{"compound": "Σ5 (210)[001] symmetric tilt grain boundary in bcc Mo", "method": "LAK + Landauer transport", "remark": "the same calculation in r2SCAN missed its lab check", "resistance-area product [fΩ m²]": 0.991, "mean electron reflection probability [%]": 53.6, "Landauer conductance per unit area [×10¹⁵ S/m²]": 0.5410}
{"compound": "bcc Mo(110) / C11b MoSi2(110) junction", "system": "stacking from bottom to top, 10:4 coincidence cell, strain ≤ 0.7%, close-packed rows rotated by 4° from one crystal to the next", "method": "PBEsol + Landauer transport", "remark": "the same calculation in r2SCAN missed its lab check on sharp joins of pure metals; an idealized interface; sensitive to the cell, as the crystal has few channels", "resistance-area product [fΩ m²]": 8.84, "mean electron reflection probability for incidence from the lower Mo [%]": 93.8, "mean electron reflection probability for incidence from the upper MoSi2 [%]": 38.1, "Landauer conductance per unit area [×10¹⁵ S/m²]": 0.07460}
{"compound": "Σ53 (6-41)[11-2] symmetric tilt grain boundary in rock-salt TiN", "method": "r2SCAN + Landauer transport", "remark": "this method missed its lab check on pure metals' clean boundaries; may not be converged", "resistance-area product [fΩ m²]": 0.994, "mean electron reflection probability [%]": 55.6, "Landauer conductance per unit area [×10¹⁵ S/m²]": 0.5591}
{"compound": "Σ17 (530)[001] symmetric tilt grain boundary in C11b MoSi2", "method": "PBEsol + Landauer transport", "remark": "the same calculation in r2SCAN missed its lab check on pure metals' clean boundaries; sensitive to the cell, as the crystal has few channels", "resistance-area product [fΩ m²]": 9.42, "mean electron reflection probability [%]": 53.3, "Landauer conductance per unit area [×10¹⁵ S/m²]": 0.05656}
{"compound": "asymmetric 48.2° grain boundary (5 -7 1)/(-1 -1 1) (Σ15) in CsCl-type IrAl", "method": "r2SCAN + Landauer transport", "remark": "this method missed its lab check on pure metals' clean boundaries; may not be converged", "resistance-area product [fΩ m²]": 8.04, "average electron reflection coefficient, incident from the (5 -7 1) grain [%]": 72.0, "average electron reflection coefficient, incident from the (-1 -1 1) grain [%]": 70.6, "Landauer conductance per unit area [×10¹⁵ S/m²]": 0.08868}
{"compound": "Σ51 (117)[1-10] symmetric tilt grain boundary in CsCl-type NiAl", "method": "PBEsol + Landauer transport", "remark": "the same calculation in r2SCAN missed its lab check on pure metals' clean boundaries", "resistance-area product [fΩ m²]": 0.472, "mean electron reflection probability [%]": 31.9, "Landauer conductance per unit area [×10¹⁵ S/m²]": 0.6763}
{"compound": "Σ51 (117)[1-10] symmetric tilt grain boundary in fcc Al", "method": "LAK + Landauer transport", "remark": "the same calculation in r2SCAN missed its lab check", "resistance-area product [fΩ m²]": 0.322, "mean electron reflection probability [%]": 31.6, "Landauer conductance per unit area [×10¹⁵ S/m²]": 0.9792}
{"compound": "interface between Ta-terminated rocksalt TaN(111) and fcc Al(111)", "system": "stacking from bottom to top, 13:16 coincidence cell, strain ≤ 0.4%, close-packed rows rotated by 14° from one crystal to the next", "method": "r2SCAN + Landauer transport", "remark": "this method missed its lab check on sharp joins of pure metals; an idealized interface; may not be converged", "resistance-area product [fΩ m²]": 1.45, "average reflection probability for electrons incident from the lower TaN [%]": 71.5, "average reflection probability R for electrons incident from the upper Al side [%]": 66.4, "Landauer conductance per unit area [×10¹⁵ S/m²]": 0.4761}
{"compound": "(30-32) symmetric tilt grain boundary about the [1-210] axis in hcp Ru", "method": "LAK + Landauer transport", "remark": "the same calculation in r2SCAN missed its lab check", "resistance-area product [fΩ m²]": 0.685, "mean electron reflection probability [%]": 51.4, "Landauer conductance per unit area [×10¹⁵ S/m²]": 0.7514}
{"compound": "Σ19 (331)[1-10] symmetric tilt grain boundary in fcc Cu", "method": "r2SCAN + Landauer transport", "remark": "this method missed its lab check", "resistance-area product [fΩ m²]": 0.256, "mean electron reflection probability [%]": 22.8, "Landauer conductance per unit area [×10¹⁵ S/m²]": 0.8921}
{"compound": "bcc W(110) / C11b WSi2(110) junction", "system": "stacking from bottom to top, 10:4 coincidence cell, strain ≤ 0.5%, close-packed rows rotated by 5° from one crystal to the next", "method": "PBEsol with spin–orbit coupling + Landauer transport", "remark": "the same calculation in r2SCAN missed its lab check on sharp joins of pure metals; an idealized interface; sensitive to the cell, as the crystal has few channels", "resistance-area product [fΩ m²]": 11.1, "mean electron reflection probability for incidence from the lower W [%]": 91.4, "mean electron reflection probability for incidence from the upper WSi2 [%]": 51.5, "Landauer conductance per unit area [×10¹⁵ S/m²]": 0.06464}
{"compound": "the Ta-terminated rock-salt TaN(111) / CsCl-type NiAl(110) junction", "system": "listed from the bottom up, matched at 11:8 surface cells, strained by up to 1.8%, each crystal's close-packed rows turned from the last one's by 8°", "method": "r2SCAN + Landauer transport", "remark": "this method missed its lab check on sharp joins of pure metals; an idealized interface", "resistance-area product [fΩ m²]": 1.59, "average reflection probability for electrons incident from the lower TaN [%]": 74.8, "mean electron reflection probability for incidence from the upper NiAl [%]": 59.2, "Landauer conductance per unit area [×10¹⁵ S/m²]": 0.4209}
{"compound": "Σ11 (113)[1-10] symmetric tilt grain boundary in CsCl-type RuAl", "method": "LAK + Landauer transport", "remark": "the same calculation in r2SCAN missed its lab check on pure metals' clean boundaries", "resistance-area product [fΩ m²]": 0.667, "mean electron reflection probability [%]": 47.0, "Landauer conductance per unit area [×10¹⁵ S/m²]": 0.7041}
{"compound": "the asymmetric 50.1° grain boundary (2 -3 0)/(-2 8 -7) (Σ39) in fcc Ir", "method": "r2SCAN + Landauer transport", "remark": "this method missed its lab check", "resistance-area product [fΩ m²]": 0.597, "average electron reflection coefficient, incident from the (2 -3 0) grain [%]": 55.2, "average electron reflection coefficient, incident from the (-2 8 -7) grain [%]": 54.2, "Landauer conductance per unit area [×10¹⁵ S/m²]": 0.9151}
{"compound": "the Σ17 (223)[1-10] symmetric tilt grain boundary in fcc Rh", "method": "PBEsol + Landauer transport", "remark": "the same calculation in r2SCAN missed its lab check", "resistance-area product [fΩ m²]": 0.374, "mean electron reflection probability [%]": 45.5, "Landauer conductance per unit area [×10¹⁵ S/m²]": 1.219}
{"compound": "Σ21 (111) twist grain boundary in fcc Au", "method": "r2SCAN + Landauer transport", "remark": "this method missed its lab check", "resistance-area product [fΩ m²]": 0.131, "mean electron reflection probability [%]": 9.95, "Landauer conductance per unit area [×10¹⁵ S/m²]": 0.7606}
{"compound": "MnP-type PtSi(010) with 3 O/nm² at its interface with another MnP-type PtSi(010)", "system": "layers listed bottom to top, close-packed directions aligned", "method": "PBEsol + Landauer transport", "remark": "the same calculation in r2SCAN missed its lab check on sharp joins of pure metals; an idealized interface; a lower structure may exist", "resistance-area product [fΩ m²]": 2.33, "mean electron reflection probability [%]": 50.1, "Landauer conductance per unit area [×10¹⁵ S/m²]": 0.2153}
{"compound": "L12 Al3Sc(111) / CsCl-type IrAl(110) junction", "system": "stacking from bottom to top, 5:12 coincidence cell, strain ≤ 1.8%, close-packed rows rotated by 19° from one crystal to the next", "method": "r2SCAN + Landauer transport", "remark": "this method missed its lab check on sharp joins of pure metals; an idealized interface; a layer is distorted or partly rebuilt", "resistance-area product [fΩ m²]": 5.26, "average reflection probability for electrons incident from the lower Al3Sc [%]": 76.1, "mean electron reflection probability for incidence from the upper IrAl [%]": 59.6, "Landauer conductance per unit area [×10¹⁵ S/m²]": 0.1290}
{"compound": "Sc substituting for Al at the asymmetric 35.4° grain boundary (1 -4 1)/(-11 -4 5) (Σ27) in L12 Al3Sc", "system": "lowest-energy configuration found, 1.88 antisites/nm²", "method": "PBEsol + Landauer transport", "remark": "the same calculation in r2SCAN missed its lab check on pure metals' clean boundaries", "resistance-area product [fΩ m²]": 1.86, "average electron reflection coefficient, incident from the (1 -4 1) grain [%]": 52.1, "average electron reflection coefficient, incident from the (-11 -4 5) grain [%]": 51.1, "Landauer conductance per unit area [×10¹⁵ S/m²]": 0.2777}
{"compound": "the asymmetric 60° grain boundary (-9 3 4)/(-5 -1 20) in C11b WSi2", "method": "r2SCAN + Landauer transport", "remark": "this method missed its lab check on pure metals' clean boundaries; a form of nearly equal energy has another resistance; sensitive to the cell, as the crystal has few channels", "resistance-area product [fΩ m²]": 15.3, "average electron reflection coefficient, incident from the (-9 3 4) grain [%]": 66.7, "average electron reflection coefficient, incident from the (-5 -1 20) grain [%]": 71.3, "Landauer conductance per unit area [×10¹⁵ S/m²]": 0.04508}
{"compound": "the bcc Mo(110) / 4 atomic planes of bcc Ta(110) / bcc W(110) junction", "system": "listed from the bottom up, strained by up to 2.7%, close-packed rows parallel", "method": "r2SCAN + Landauer transport", "remark": "this method missed its lab check on sharp joins of pure metals; an idealized interface", "resistance-area product [fΩ m²]": 1.38, "mean electron reflection probability for incidence from the lower Mo [%]": 63.6, "average reflection probability R for electrons incident from the upper W side [%]": 49.0, "Landauer conductance per unit area [×10¹⁵ S/m²]": 0.4071}
{"compound": "asymmetric 40.5° grain boundary (5 -14 3)/(-5 -13 6) (Σ23) in bcc Nb", "method": "r2SCAN + Landauer transport", "remark": "this method missed its lab check; may depend on the cell's size; a form of nearly equal energy has another resistance", "resistance-area product [fΩ m²]": 0.782, "average electron reflection coefficient, incident from the (5 -14 3) grain [%]": 60.0, "average electron reflection coefficient, incident from the (-5 -13 6) grain [%]": 59.6, "Landauer conductance per unit area [×10¹⁵ S/m²]": 0.7644}
{"compound": "rock-salt TiN(001) barrier layer of 4 atomic planes between fcc Ir(111) leads", "system": "layers given from bottom to top, coincidence supercell of 16:11:16 surface cells, strain ≤ 2.4%, close-packed directions rotated by 4° then 4° from one crystal to the next, both leads in the same orientation", "method": "r2SCAN + Landauer transport", "remark": "this method missed its lab check on sharp joins of pure metals; an idealized interface; a lower structure may exist", "resistance-area product [fΩ m²]": 2.62, "mean electron reflection probability [%]": 83.3, "Landauer conductance per unit area [×10¹⁵ S/m²]": 0.3175}
{"compound": "fcc Cu(111) / L12 Al3Li(111) junction", "system": "stacking from bottom to top, 19:4 coincidence cell, strain ≤ 1.3%, close-packed rows rotated by 23° from one crystal to the next", "method": "PBEsol + Landauer transport", "remark": "the same calculation in r2SCAN missed its lab check on sharp joins of pure metals; an idealized interface; a layer is distorted or partly rebuilt", "resistance-area product [fΩ m²]": 0.447, "mean electron reflection probability for incidence from the lower Cu [%]": 36.4, "mean electron reflection probability for incidence from the upper Al3Li [%]": 26.3, "Landauer conductance per unit area [×10¹⁵ S/m²]": 0.7013}